Computed values

formula	symmetry	system	functional	remark	result	experiment
La4Pt3Zn	Pmm2	neutral Pt vacancy (site 1 of 3), 32-atom cell	SOGGA	-	DOS within ~0.4 eV of EF 0.856 states/eV per atom	-
InMgPt₂	P4/mmm	Pb_In, 1 out of 8	DFT-LDA	-	DOS within ~0.4 eV of EF 0.332 states/eV per atom	-
AgAl₄Cu₂	I4mm	Zn_Cu (next to 8 Al and 4 Cu), 1 out of 10	r²SCAN+rVV10	-	DOS within ~0.4 eV of EF 0.326 states/eV per atom	-
A15 Mo₃Pt	Pm3̄n	Zn_Pt, 1 out of 8	HSE	-	DOS within ~0.4 eV of EF 0.740 states/eV per atom	-
Cu₄NiZr	F4̄3m	-	r²SCAN	-	DOS within ~0.4 eV of EF 0.466 states/eV per atom	-
Ag₂Ca₃Pd	P4/mmm	Ni_Pd, 1 out of 4	N12	-	DOS within ~0.4 eV of EF 0.585 states/eV per atom	-
La6In2C	Fm-3m	-	r²SCAN	-	DOS within ~0.4 eV of EF 0.919 states/eV per atom	-
AuPdTi₆	Pm3̄	-	r²SCAN	-	DOS within ~0.4 eV of EF 1.141 states/eV per atom	-
CdGe₂Mn₃	P6/mmm	-	HSE	-	DOS within ~0.4 eV of EF 0.436 states/eV per atom; spin polarization near the Fermi level -25.23 %; modulus of rigidity (Hill average) 37.26 GPa; E_Hill 91.25 GPa; stiffness matrix element C11 100.0 GPa; stiffness matrix element C12 17.70 GPa	-
Heusler AlNbRu₂	-	-	WC	-	DOS within ~0.4 eV of EF 0.124 states/eV per atom	-
Ni₇Pd	R3̄m	Cu_Ni (site 3 of 4), 14.3% Cu doping	LDA (VWN)	-	DOS within ~0.4 eV of EF 1.463 states/eV per atom; spin polarization near the Fermi level -54.38 %; net magnetic moment of the simulation cell (spin only) 3.701 Bohr magnetons; maximum site-projected spin moment 0.695 Bohr magnetons	-
AlPPt₅	P4/mmm	-	mBEEF	-	DOS within ~0.4 eV of EF 0.186 states/eV per atom	-
CaNi₃O₄	Pm3̄n	V_O⁰, cell size N_atoms = 32	r²SCAN+rVV10	-	DOS within ~0.4 eV of EF 0.372 states/eV per atom	-
CPRu₂Sc	Cmcm	-	vdW-DF2	-	DOS within ~0.4 eV of EF 0.435 states/eV per atom	-
Co₄NbRu	F4̄3m	Ta_Nb, 1 out of 4	r²SCAN	-	DOS within ~0.4 eV of EF 0.878 states/eV per atom; spin polarization near the Fermi level -47.98 %; net magnetic moment of the simulation cell (spin only) 30.55 Bohr magnetons; maximum site-projected spin moment 1.905 Bohr magnetons	-
τ-AlMn	-	-	r²SCAN+SOC	-	DOS within ~0.4 eV of EF 0.524 states/eV per atom; maximum site-projected spin moment 2.797 Bohr magnetons; maximum absolute local orbital moment 0.014 Bohr magnetons	AlMn (τ, P4/mmm): ordered moment 1.94 μB (for Mn)
IrRuSnTi	I4̄m2	Zn_Sn, 1 out of 8	GGA-PBEsol	-	DOS within ~0.4 eV of EF 0.387 states/eV per atom	-
Ga₅Sr₂Zn₃	P4̄m2	Hᵢ⁰, cell size N_atoms = 30	GGA-PBEsol	doubtful	DOS within ~0.4 eV of EF 0.294 states/eV per atom	-
1T-Te₂Zr	-	-	rVV10	-	DOS within ~0.4 eV of EF 0.341 states/eV per atom	-
Ca3Pt6B2Si	C2/m	-	N12	-	DOS within ~0.4 eV of EF 0.346 states/eV per atom	-
Cu₂Ta₃	I4/mmm	V_Cu⁰, cell size N_atoms = 25	SG4	-	DOS within ~0.4 eV of EF 0.600 states/eV per atom	-
Al₃Au₂Sc₃Zn	Cm	-	BLYP	-	DOS within ~0.4 eV of EF 0.597 states/eV per atom	-
Hf₃N₆TiZr₂	P3̄m1	P_N (site 3 of 3), 1 out of 24	r²SCAN	-	DOS within ~0.4 eV of EF 0.318 states/eV per atom	-
Ga₄Pd₈Y	C2/m	Sn_Ga, 1 out of 8	HSE	-	DOS within ~0.4 eV of EF 0.333 states/eV per atom	-
AlBa₂Ga₃	Fmmm	-	r²SCAN	-	DOS within ~0.4 eV of EF 0.554 states/eV per atom	-
CmCd₃O₄	Pm3̄m	-	WC	doubtful	DOS within ~0.4 eV of EF 0.361 states/eV per atom; spin polarization near the Fermi level -68.51 %	-
YFeB	P4/nmm	-	HSE	-	DOS within ~0.4 eV of EF 0.468 states/eV per atom; spin polarization near the Fermi level -19.62 %; maximum site-projected spin moment 1.810 Bohr magnetons	-
SiTa₂	I4/mcm	Zn_Si, 1 out of 8	r²SCAN	-	DOS within ~0.4 eV of EF 0.539 states/eV per atom	-
Ba4Ag3Cu	Pmm2	-	DFT-LDA	-	DOS within ~0.4 eV of EF 0.689 states/eV per atom	-
FeMn₄Ni₁₅	P4/mmm	-	HISS	-	DOS within ~0.4 eV of EF 0.264 states/eV per atom; spin polarization near the Fermi level -19.95 %; maximum site-projected spin moment 4.054 Bohr magnetons	-
Au7Al3	P63mc	neutral Al-on-Au antisite (12-fold site), 40-atom cell	r²SCAN	-	DOS within ~0.4 eV of EF 0.280 states/eV per atom	-
Ca2Zn3	P4/mbm	Na substituting for Ca, 1 in 12	WC	-	DOS within ~0.4 eV of EF 0.545 states/eV per atom	-